First-principles data

formula & symmetry & functional & electron effective mass [m_e] \\
\hline
Li3Al2GaO6 & C2/m & r2SCAN+D3(BJ)-ATM & 0.54 \\
In3GaSe4 & Pm & r2SCAN+D3(BJ) & 0.13 \\